Simulation summary

compound, space group, system, method, remark, result
Ni at the (114)[1-10] Σ9 STGB of fcc Rh, -, "occupying Rh lattice sites, 3.26 solutes per nm²", r2SCAN + Landauer transport, this method missed its lab check on pure metals' clean boundaries; what a magnetic solute adds depends strongly on the functional; the functionals differ on the solute's moment; may not be converged, "specific resistance, ↑ spin channel only 0.879 fΩ m²; AR_↓ 0.842 fΩ m²"
low-cristobalite SiO₂(101) (single-silanol coverage: 4.9 nm⁻²), -, "band of the Si-O stretch of O bonded to Hf and Si (mixed with the Hf-O stretch of O bonded to Hf and Si; one mode per cell) at the reacting site before the step Hf-O-H* + ZrCl4 → Hf-O-ZrCl3* + HCl (earlier: HfCl4 binds at O-H and loses Cl as HCl, then H2O replaces the grafted group's Cl with OH, releasing HCl (three times)), supercell cross-section 1.6 nm²", PBEsol, not checked against measurements, IR intensity per cell with the field normal to the surface 250 km/mol
H interstitial near the amorphous SiO₂/monolayer MoS₂ interface, -, "site 0.4 Å deep in the MoS₂ monolayer from interface 1, bound to 1 O (charge +1) or to 1 S (charge -1)", HSE06+D3(BJ), one site in one model; its depth differs with its charge, "M_tot (spin) for charge state +1 0.00 μ_B; shortest bond distance from the H atom, to a neighbouring O, charge state +1 0.988 angstrom; IAO charge on the hydrogen atom (q = +1) 0.41 e"
Ti(0001) with 3.4×10¹⁴ F/cm² on its terrace, -, "etch step *TiF + *F → TiF2(g) (the Ti is an adatom, and takes F from the terrace), 1.19 nm^2 surface supercell", rev-vdW-DF2//r2SCAN+rVV10, not checked against measurements; its electronic state is in doubt; r2SCAN+rVV10's magnetism here may be an artefact, "reaction energy with the adsorbed products as the final state 0.19 eV; ΔE_reaction (product adsorbed, most stable form found) 0.07 eV"
monoclinic ZrO₂, P2₁/c, "technetium atom occupying a zirconium lattice site (Tc_Zr), spin state with total moment 2 μB for defect charge -1 and 1 μB for defect charge -2", HISS, the spin is unsure; such values missed their lab check, "E_rel (q = -1, from the q = -2 geometry) 0.94 eV; Huang–Rhys factor in charge state -1, starting from the geometry of charge state -2 16; effective phonon energy ħΩ in charge state -1, along the -1/-2 configuration coordinate 53 meV; E_rel (q = -2, from the q = -1 geometry) 0.87 eV; Huang–Rhys factor in charge state -2, starting from the geometry of charge state -1 15; effective phonon energy ħΩ in charge state -2, along the -1/-2 configuration coordinate 50 meV"
gaseous SiCpF2, -, name: (cyclopentadienyl)difluorosilicon, ωB97M-V//ωB97X-D3(BJ), -, Si 3p component of the MO hosting the attached electron after geometry relaxation of the anion 30 %; C 2p component of the MO hosting the attached electron after geometry relaxation of the anion 30 %; Si 3s component of the MO hosting the attached electron after geometry relaxation of the anion 26 %; F 2p component of the MO hosting the attached electron after geometry relaxation of the anion 9 %; r.m.s. radius of the attached electron's orbital in the geometry-optimised anion 2.0 angstrom
porous organosilicate glass (SiCOH) with two methyl groups to three Si (modelled as Si27C18O45H54), -, "reaction Si-CH3 + CH3OH → Si-OCH3 + CH4 of one molecule with one Si-CH3 bond, lowest found in a search over such bonds", rev-vdW-DF2 on r2SCAN+rVV10 geometries, "barely checked against measurements; the glass is a bond-switching model; probably about 0.2 eV too low, to judge by coupled cluster on molecules", ETS (vs. free gas + empty glass) 1.45 eV
gaseous Ga(OH), -, name: hydroxogallium, binary-encounter-Bethe (BEB) theory on Hartree-Fock orbitals with an ωB97M-V threshold, this method missed its lab check, peak electron-impact TICS 4.91 Å²
amorphous In-Zn oxide (In:Zn = 1:2), -, "O atom (neighbours Zn at 1.97 Å (which has 4 O), Zn at 1.99 Å (4 O), Zn at 2.09 Å (4 O), In at 2.16 Å (5 O)), defect-free, quenched sample 4, 1 eV broadening, energy scale calibrated to ZnO's measured peak", r2SCAN with half a core hole, not checked against measurements; a learned potential made the glass, "X-ray absorption cross-section σ at O K-edge peak 1 of 2 0.94 Mb; σ_peak (O K-edge, 2nd of 2 peaks) 1.11 Mb"
NiSi, Pnma, "dissolved Cd, rich limits set by the pure elements or spontaneous vacancies, ignoring other compounds", optB86b-vdW on r2SCAN geometries, the same calculation in r2SCAN missed its lab check; this route is in doubt, "Ni-rich equilibrium activation enthalpy of diffusion via V_Si, with its most stable site as the zero of energy 2.24 eV; Q (V_Si mechanism, equilibrium, Si-rich, from the most stable site) 3.22 eV"
amorphous Ga-Zn mixed oxide with a molar Ga-to-Zn ratio of 1:1, -, "O atom (bonded to 2 Ga and 1 Zn at 1.84 to 2.01 Å), quenched, defect-free, sample ID 6", HSE06 on r2SCAN geometries, such values missed their lab check; a learned potential made the glass, NQCC C_Q for ¹⁷O 5.88 MHz
reaction Ir(EtCp)(cod)* → Ir(cyclo[C(CHCH3)CHCHCHCH])(cod)* + H* on Ir(211) precovered with 7.7 O per nm², -, "1.82 nm² cell, cod: 1,5-cyclooctadiene", harmonic transition-state theory on r2SCAN+rVV10//rev-vdW-DF2, "the same calculation in rev-vdW-DF2 missed its lab check on clean surfaces' barriers; may be too fast, as any rise to the separated fragments isn't counted", log10 kf(200 °C) in s⁻¹ -0.1; log10 kf(300 °C) in s⁻¹ 2.2; log10 kf(400 °C) in s⁻¹ 3.8
an adatom of Ni on free-standing monolayer 1T-SnSe2, -, -, rev-vdW-DF2, "the adatom has sunk in, nearly as a split interstitial; such values missed their lab check", (0/+) level relative to the valence band maximum 0.11 eV; donor ionization energy (0/+) 0.61 eV; position of the +1/0 defect transition level relative to E_vac -6.07 eV
ordered Hf₀.₅Zr₀.₅O₂, Pc, "gallium atom occupying a hafnium lattice site complexed with a nitrogen atom occupying an oxygen lattice site (Ga_Hf–N_O), polar orthorhombic phase, Hf and Zr in alternate (001) planes, charge -1, spin 1/2, on the O site with 2 Hf and 1 Zr at a mean 2.11 Å, about C1 symmetry, nucleus: O with 1 Hf at 2.00 Å, 1 Ga at 2.10 Å and 1 Zr at 2.11 Å, 2.7 Å from the atom with the most spin", r2SCAN on HSE06 geometries, this charge is never the stable one; in a test radical the isotropic part was over 25% off the all-electron value, a_iso(¹⁷O) -6.66 MHz; anisotropic ¹⁷O hyperfine coupling constant b (A∥ = a + 2b) -4.24 MHz
amorphous Al2O3 between Pt(111) electrodes, -, model's 64 O atoms bonded to three Al in the amorphous Al2O3 in a stack, PBEsol on r2SCAN geometries, atoms' shifts narrowly missed their lab check; one small model of the interface; the shift's zero is unsure by a few tenths of an eV, "mean O 1s binding energy shift in the initial-state approximation, relative to the average binding energy in amorphous Al₂O₃ at 3–5.5 Å from the metal 0.24 eV; minimum initial-state O 1s core-level shift relative to the mean line in amorphous Al₂O₃ 3 to 5.5 Å from the metal -0.92 eV; highest initial-state O 1s chemical shift referenced to the mean peak position in amorphous Al₂O₃ between 3 and 5.5 Å from the metal 0.97 eV"
wurtzite AlN with Ca on 16.7% of the cation sites and Zr on 16.7% of the cation sites, -, "(0001) film at 0% biaxial strain, one quasi-random Al32Ca8Zr8N48 cell, uniform polarization reversal through the layered hexagonal structure", r2SCAN+rVV10, -, volume per cation site (TS) 22.18 Å^3; ratio of lattice constants c/a at the transition state 1.418; computed band gap Eg (at the transition state) 1.04 eV
amorphous In-Zn mixed oxide with a molar In-to-Zn ratio of 2:1, -, "O atom (bonded to 3 In at 2.14 to 2.18 Å), quenched, defect-free, sample ID 7", r²SCAN, such values missed their lab check; a learned potential made the glass, NQCC C_Q for ¹⁷O 4.30 MHz; asymmetry parameter η of the electric field gradient tensor 0.83
clean (0001) surface of cobalt, -, "surface Co atom (bonded to 9 Co, and to Cl of the adsorbate; 0.1 Å above the adsorbate-free surface's top heavy atom; one of 9 alike) beside reacted PCl3 (split into P (on Co) and 3 × Cl (on Co)), adsorption density 1.19 nm⁻²", PBEsol ΔSCF on r2SCAN+rVV10 geometries, "its lab check passed, but had no case like this; its calibration, in a metal, may not carry over; other products may be lower; about the mean of a spin-split line", "Co 2p3/2 BE (vs. EF, one-point calibration to experiment) 778.15 eV"
Mo₂C, Pbcn, "ζ-Fe₂N-type, a shortest and b longest, slip plane (010), shear direction [001], other stresses zero", r²SCAN, past the first instability in r2SCAN, strain energy at 21% shear strain 200.9 meV/atom; strain energy at 21.9% shear strain 214.5 meV/atom
Al₃Ti, I4/mmm, "vacancy-assisted rhodium migration, Rh_Al + V_Al start, lowest-energy pair with Rh on the Ti site, rich limits from the elemental phases or spontaneous vacancy formation, competing phases ignored", RPBE on r2SCAN geometries, the same calculation in r2SCAN missed its lab check; diffusion in real samples may be far faster, "activation energy of diffusion with equilibrium vacancies, Ti-rich 2.61 eV; activation energy of diffusion with equilibrium vacancies, Al-rich 3.13 eV"
reaction Ni(iPr-amd)2(g) + AlH(CH3)2(g) → NiAl(s) + HiPr-amd(g) + CH3CHCH2(g) + CH3CCH(g) + CH3CN(g) + HCN(g) + 5/2 H2(g) + CH4(g), -, "HiPr-amd: N,N'-diisopropylacetamidine, iPr-amd: N,N'-diisopropylacetamidinate", rev-vdW-DF2, "this method missed its lab check, putting depositions too far uphill", E_elec(products) − E_elec(reactants) 2.88 eV; ΔG at 200 °C with each gas at 1 bar -2.41 eV; ΔG at 300 °C with each gas at 1 bar -3.36 eV; ΔG at 400 °C with each gas at 1 bar -4.30 eV
DB_Si (Si2O back-bond configuration) with added H near the HfSiO₄/Si(001) interface, -, "at a depth of 0.7 Å in Si, measured from interface 1 between its upper (001) face and HfSiO₄", HISS, one site in one model; a lower structure may be missing; the same calculation in HSE06 missed its lab check, passivation energy relative to H₂ molecules (negative if exothermic) with the Fermi level at Si midgap -1.36 eV
clean (110) surface of tungsten, -, "C atom (bonded to 3 H and C) of intact adsorbed butanal, adsorption density 0.88 nm⁻²", r2SCAN on r2SCAN+rVV10 geometries, -, ground-state QTAIM charge of C 0.03 e
interstitial Ni in amorphous Al₃O₃N, -, "in the +3 charge state, mean over the most stable site of each cell", r²SCAN, this method missed its lab check; a learned potential made the glass, nearest-neighbour distance from Ni 1.89 angstrom
Al, Fm-3m, Si in solid solution, r²SCAN, this method missed its lab check on differences between solutes, "activation energy for vacancy-mediated diffusion at equilibrium, referenced to the most stable site 1.35 eV"
Si₂₈B₆P₄O₇₅ model of BPSG with three B and two P for every 14 Si, -, "reaction P=O + H2 → P(H)-OH of one molecule with one P=O bond, site: 1.45 Å P=O bond selected for low product energy, P coordinated by 4 O, the double-bond O by 1 P", PBE0-D3(BJ) on r2SCAN+rVV10 geometries, the glass is a bond-switching model, "computed zone-center band gap of the bare supercell before adding the molecule 7.77 eV; computed Γ-point electronic gap of the cell in the initial state (molecule in place, not yet reacted) 7.83 eV; computed Γ-point band gap of the cell at the transition state 6.72 eV; computed band gap Eg of the simulation cell (Γ point, product) 7.55 eV"
HfC, Fm-3m, "vacancy-assisted sodium migration, occupying the Hf lattice site, associated with a missing Hf atom", RPBE on r2SCAN geometries, the same calculation in r2SCAN missed its lab check; a lower path may be missing, extrinsic diffusion activation energy (fixed vacancy concentration) 2.61 eV
amorphous Si3N4 with 4.3 F and 4.3 NH per nm², -, "C atom (bonded to H, N and C; one of 2 alike) of intact adsorbed pyridine, coverage 0.86 per nm²", r2SCAN ΔSCF on r2SCAN+rVV10 geometries, "not checked against measurements; one small patch, and a learned potential made the glass; the surface is metastable, as it has a lower form; less sure, as electrons probably drifted into a level that the hole pulls down", "C 1s CLBE shift referenced to the C bonded to H, N and C in the free pyridine molecule 0.48 eV; final-state (screening) part of the C 1s shift (relative to C bonded to H, N and C in gaseous pyridine) -1.28 eV"
Ru at the Σ9 (111)/(-1-15)[1-10] asymmetric tilt grain boundary in fcc Cu, -, "substituting for Cu, 1.0 solute atoms per nm²", r²SCAN, a lower structure may exist, nearest-neighbor Ru-Cu distance (shortest) 2.54 angstrom; Bader charge of the Ru solute -0.23 e; extra boundary-normal displacement of the grains compared with the clean boundary (positive = expansion) 0.02 angstrom
WSe₂, -, "W primary knock-on atom (PKA), 2H stacking, CN = 6 (Se), 150-atom cell, 0 K, cell parameters from r2SCAN+rVV10, launched about 3° from a bond line but away from the bonded atom, 42° off the nearest bond, 47° to c, miss distance 1.4 Å from the Se atom 3.9 Å in front, one MD trajectory, 24.8 eV PKA", HSE06 on r2SCAN geometries, not checked against measurements, "highest potential energy of any trajectory frame, referenced to the ideal crystal 20.96 eV"
oxygen interstitial close to the amorphous Al₂O₃/amorphous In₃GaZn₂O₈ interface, -, "1.5 Å deep in amorphous Al₂O₃ measured from interface 2, site bonded to 2 O for charge +2 and to 2 Al + 1 Ga for charge -2, Fermi level at the VBM of amorphous In₃GaZn₂O₈, O₂ molecules as reservoir", HISS, one site in one model; not converged with the cell's size; not checked against measurements, formation energy of the defect with charge q = +2 -1.21 eV
"MgCp2 adsorbed on Si(111), with one Cl on each top Si atom", -, "adsorbed without dissociation, 0.87/nm²", r2SCAN+rVV10, not checked against measurements, "adsorption energy, defined as E(adsorbate/surface) − E(surface) − E(free adsorbate) -0.41 eV"